Simulation summary

## bilayer of α-In2Se3-type Ga2Te3 (fourfold side down) sliding from AbBcA BaAcB to AbBcA CbBaC stacking, site order: bottom to top, uppercase = anion
optB86b-vdW results
remark: not checked against measurements; rough, as the gap is nearly or fully closed; a layer's own planes slip at some shifts, so it may keep its form only by symmetry
change in the potential step ΔV = V(vacuum above) − V(vacuum below): -9.6 mV
switchable vertical polarization in 2D (half the absolute difference in areal dipole density between the two states): 0.042 pC/m